Simulation summary

pair of neutral Si and Cr atoms in vacuum, lowest electronic state found, unrestricted calculation
functional: scalar-relativistic LDA
remark: unlike r2SCAN's
net number of unpaired spins at a separation of 1.1 Å: 2
net number of unpaired spins at a separation of 1.2 Å: 2

Ta(HN(CH3)2)(N(CH3)2)2(NH) adsorbed on N-terminated ε-TaN(10-11)
functional: rev-vdW-DF2
Bader net charge Q<sub>ads</sub>: -0.11 e
ΔΦ (after minus before adsorption) at one adsorbate per 1.96 nm²: -0.98 eV
highest harmonic vibrational frequency of the adsorbate: 3338 cm-1

native oxide of molybdenum, modeled as amorphous MoO<sub>3</sub> with 4.1 OH per nm², reaction O-H* + MoCl5 → O-MoCl4* + HCl (with that O pulled off the surface), at a gas pressure of 10 Pa, in a 1.46 nm² simulation cell
functional: transition-state theory on HSE06-D3(BJ)//r2SCAN+rVV10
remark: r2SCAN+rVV10 missed its lab check on sticking probabilities; an upper limit; from a constrained structure, not a true saddle; one patch of a glass that a learned potential made; other bonds change too; with estimated vibrations
log10 of the net rate per site in s⁻¹ at 150 °C, ignoring competing reactions: -0.1
log10 of the net rate per site in s⁻¹ at 250 °C, ignoring competing reactions: -0.2
log10 of the net rate per site in s⁻¹ at 350 °C, ignoring competing reactions: -0.3
log10 of the net rate per site in s⁻¹ at 450 °C, ignoring competing reactions: -0.3

4H-SiC, N in an interstitial position, 4H polytype, charge 0, spin 1/2, about Cs symmetry, nucleus: Si with 4 C at 1.85 to 1.89 Å, 4.4 Å from the atom with the most spin, mean of 2 alike
functional: PBEsol on HSE06 geometries
atomic spin population (Voronoi partitioning): 0.009 electrons

sixth transition state in the aqueous cleavage of the Si-N bond of Si(NHSiH3)(NH2)2-NHSiH3 (a cluster model of silicon nitride) by water (helped by H3PO4), 3 further explicit waters, etchant at 1 mol/L, associative path; at this point: Si-N breaks
functional: B3LYP-D4/C-PCM
Si(central)–N(leaving) bond length: 2.509 Å
imaginary frequency magnitude: 153 cm-1

monoclinic HfO2 (space group P21/c), interstitial H next to interstitial H, charge 0, C1 symmetry, local vibrational mode: the 2nd highest of 4, a rattling of H2 mixed with its rotation, which is far from harmonic
functional: DFT (r2SCAN)
E<sub>kin</sub>(atom)/E<sub>kin</sub>(mode) for the other of the two H atoms in the defect: 0.96
proportion of the vibrational mode's kinetic energy carried by one atom of the defect's hydrogen pair: 0.03

abstraction reaction WCl<sub>5</sub> + H → WCl<sub>4</sub> + HCl in the gas phase
functional: PBE0-D3(BJ)//ωB97X-D3(BJ)
remark: the same calculation in ωB97M-V missed its lab check on transition metals' reaction enthalpies; strong spin-orbit coupling is left out
Δ<sub>r</sub>H(298 K): -165.3 kJ/mol

In-Ta co-doped m-HfO<sub>2</sub> (P21/c), 12.5 cat% In and 12.5 cat% Ta, fully relaxed Hf<sub>24</sub>In<sub>4</sub>Ta<sub>4</sub>O<sub>64</sub> supercell, one special quasi-random structure
functional: DFT (r2SCAN)
orientationally averaged static dielectric constant, clamped cell: 18.6
smallest principal value of ε<sub>r</sub>^S (static): 15.2
intermediate principal static κ at fixed strain: 19.6
largest principal static dielectric constant at fixed strain: 21.1

c-C(CH<sub>2</sub>CH<sub>3</sub>)CH<sub>2</sub>CHCHCHCH/Mo(111)
functional: rev-vdW-DF2
d<sub>min</sub>(C–Mo), adsorbate C to surface Mo: 2.27 Å
d<sub>min</sub>(H–Mo), adsorbate H to surface Mo: 2.06 Å
longest carbon-carbon bond length in the adsorbate: 1.53 Å
carbon–hydrogen bond length in the adsorbate: 1.16 Å

beta-Si<sub>3</sub>N<sub>4</sub>, substitutional As on the N site, charge -1, spin 1/2, on the N site with 3 Si at a mean 1.74 Å, about C1 symmetry, nucleus: Si with 4 N at 1.71 to 1.74 Å, 3.2 Å from the atom with the most spin
functional: hybrid DFT (HSE06)
remark: this charge is never the stable one; the isotropic part lacks core polarization
²⁹Si principal hyperfine coupling constant (smallest in magnitude): -110 MHz
²⁹Si hyperfine parameter A<sub>2</sub> (principal values ordered by magnitude): -111 MHz
largest-magnitude principal value of the ²⁹Si hyperfine tensor: -131 MHz

Ru substituting for Al at the coincidence interface of RuAl(110) with Ti-terminated TiN(111), most stable site, one antisite atom per 1.64 nm², matched at 13:21 surface cells, rotated by 11.3°, TiN strained by 1.7% and -1.2%
functional: DFT (r2SCAN)
remark: an idealized interface, with no sites tried inside the TiN
d<sub>min</sub>(Ru-Ti) at the antisite atom: 2.42 Å
shortest Ru-Ru bond length at the antisite atom: 2.55 Å
d<sub>min</sub>(Ru-Al) at the antisite atom: 2.88 Å
Ru-antisite Bader charge: -0.47 e
Hirshfeld atomic magnetic moment of the Ru antisite atom: 0.49 μ_B
Voronoi volume of the Ru antisite: 14.3 Å^3

oxidative addition reaction Mo(CO)5 + HCl → MoHCl(CO)5 in the gas phase
functional: transition-state theory with Eckart tunneling on PBE0-D3(BJ)//ωB97X-D3(BJ)
remark: the same calculation in ωB97M-V missed its lab check on rates; part of the path wasn't followed, so the barrier may be higher; overstated, as the saddle lies below the reactants; may be far slower at low pressure
log₁₀ of the second-order rate constant (cm³ molecule⁻¹ s⁻¹) in the infinite-pressure limit at 100 °C: -12.3
log₁₀ of the second-order rate constant (cm³ molecule⁻¹ s⁻¹) in the infinite-pressure limit at 200 °C: -12.3
log₁₀ of the second-order rate constant (cm³ molecule⁻¹ s⁻¹) in the infinite-pressure limit at 300 °C: -12.4
log₁₀ of the second-order rate constant (cm³ molecule⁻¹ s⁻¹) in the infinite-pressure limit at 400 °C: -12.3

clean Cu(111), reaction RuO4 → RuO3* + O* at a full inhibitor layer of benzotriazole (bound by benzotriazole → C6H4N3* + ½ H2; 4.7 per nm²), at a gas pressure of 10 Pa, in a 1.48 nm² simulation cell
functional: transition-state theory on r2SCAN+rVV10
remark: not checked against measurements; from a constrained structure, not a true saddle; the adsorbed precursor is ionized, so this holds only at about one per cell; the inhibitors move aside, over an unknown barrier; the rate leaves out the wait in a deeper state, so may be far too fast; the top may be a constrained point on the way into the layer; with estimated vibrations
log10 of the pre-exponential factor for the reaction from the adsorbed state in s⁻¹ at 250 °C: 12.1
common logarithm of the forward reaction rate coefficient (per second, from the adsorbed state) at 250 °C: -1.5

clean Si-Co-Si trilayer-terminated CoSi<sub>2</sub>(111), surface Si atom (bonded to 3 Co and 3 Si, and to C of the adsorbate; level with the adsorbate-free surface's top heavy atom) beside reacted AlMe2Cl (split into CH3AlCl (on Co and Si) and CH3 (on Si)), areal coverage of 0.91 per square nanometer
functional: PBEsol ΔSCF on r2SCAN+rVV10 geometries
remark: its lab check passed, but had no case like this; other products may be lower
binding energy E<sub>b</sub> of the silicon 2p3/2 level with respect to the Fermi energy after calibration to one experimental line: 99.19 eV
Si 2p3/2 BE shift from the substrate signal: -0.38 eV

H-passivated Si(111) (initially one H per top-layer Si) with HF added at a coverage of 5.2 nm⁻², recoil ejection of SiF3 from the surface, entire SiF<sub>3</sub> fragment knocked perpendicularly away from the surface, initially held by 1 Si–Si bond with its Si atom 1.13 Å lower than the highest atom, lateral cell area 1.15 nm², 0 K
functional: DFT (r2SCAN)
remark: Bader's method divides the host's own bonds unreliably
q(Si) of the kicked atom (Bader partitioning, before recoil): 2.08 e
average QTAIM charge of the Si atoms directly bonded to it before the impulse: 1.58 e

interstitial F at a Σ5 (210)[001] symmetric tilt grain boundary in Cu3Au-structured Al<sub>3</sub>Sc, solute coverage of one atom per 1.12 nm²
functional: RPBE
remark: not checked against measurements
lowest segregation energy relative to an interstitial site in bulk Al<sub>3</sub>Sc (negative = favored): -1.07 eV

amorphous In-Ga-Zn oxide (In:Ga:Zn = 2:2:1), In atom (bonded to 6 O at 2.11 to 2.40 Å), defect-free, quenched sample 3
functional: HSE06 on r2SCAN geometries
remark: such values missed their lab check, which had only other elements; a learned potential made the glass
¹¹⁵In nuclear quadrupole coupling constant (C_Q): -249 MHz

ordered Hf<sub>0.5</sub>Zr<sub>0.5</sub>O<sub>2</sub> (space group Pc, no. 7), H in an interstitial position, polar orthorhombic phase, Hf and Zr in alternate (001) planes, charge 0, spin 1/2, about C1 symmetry, nucleus: Zr with 7 O at 2.03 to 2.29 Å, 3.55 Å from the atom with the most spin
functional: hybrid DFT (HSE06)
remark: hardly checked against measurements for such a metal; this charge is never the stable one; much of the isotropic part may be the PAW potential's error; the isotropic part is numerically unsure by about 3 MHz; the orbital term is left out, and may be large; the isotropic part lacks core polarization
⁹¹Zr Fermi contact term A<sub>iso</sub>: -10.5 MHz

Y-doped wurtzite Al<sub>0.75</sub>Sc<sub>0.25</sub>N with Y on 8.33% of cation sites, (0001) film, biaxial strain ε = -2%, one quasi-random cation arrangement in an Al<sub>32</sub>Sc<sub>12</sub>Y<sub>4</sub>N<sub>48</sub> cell
functional: DFT-PBEsol
remark: not checked against measurements
√(C<sub>33</sub>^D/ρ): 8.66 km s⁻¹

the second intermediate in the aqueous cleavage of the Si-O bond of Si(OH)-O at a corner of the cube Si8O12, whose other corners bear H (a cluster model of SiO2) by HF with H3O⁺, 3 further explicit waters, etchant at 1 mol/L, its parts already together, associative path; at this point: adduct
functional: B3LYP-D4/C-PCM
Si(central)–O(leaving) bond length: 1.674 Å
Si–F distance to the incoming group: 1.839 Å
angle subtended at the central atom by the added group and the leaving group: 86 deg

single Cu atom on free-standing monolayer 1H-MoS<sub>2</sub> with a single Mo vacancy, where the atom settles on the sheet
functional: r2SCAN+rVV10
Bader charge on the Cu atom: 0.59 e
m<sub>Hirshfeld</sub>(Cu): 0.03 μ_B
spin moment of the whole cell (N↑ − N↓): 1 μ_B
minimum Cu–S distance: 2.25 Å
minimum Cu–Mo distance: 2.93 Å

pair of bare Ru(0001) and, as its reference, amorphous HfO<sub>2</sub> with 6.7 OH/nm², initial uptake of bis(ethylcyclopentadienyl)ruthenium after the inhibitor butylphosphonic acid (100 Pa; a layer with a one-molecule gap in each cell wherever it stays), precursor partial pressure 10 Pa
functional: transition-state theory on optB88-vdW//r2SCAN+rVV10 (no better than guessing on published processes)
remark: r2SCAN+rVV10 missed its lab check on sticking probabilities; first steps on ideal surfaces, not a film's selectivity; one patch of a glass that a learned potential made; this approach missed its lab check on selectivity; uptake on HfO2 is rough; uptake on Ru(0001) is rough
log10 of the uptake rate ratio of Ru(0001) to HfO<sub>2</sub> at 150 °C: -18.1

the second transition state in the aqueous cleavage of the In-O bond of In(OH)2(H2O)-OIn(OH)2(H2O) (a cluster model of In2O3) by HCl, 3 further explicit waters, etchant at 1 mol/L, its parts already together, a path on which the metal first binds the new group; at this point: In-O breaks and H transfer
functional: B3LYP-D4/C-PCM
In(central)–O(leaving) bond length: 2.893 Å
imaginary frequency magnitude: 126 cm-1

single Ir adatom on bare bixbyite In2O3(111), adsorbate–surface reactions permitted
functional: HSE06+D3(BJ)//r2SCAN+rVV10
remark: the same calculation in r2SCAN+rVV10 missed its lab check; it reacts with the surface, and a lower structure may well be missing
adatom binding energy E<sub>b</sub>, free-atom reference (positive = bound): 4.07 eV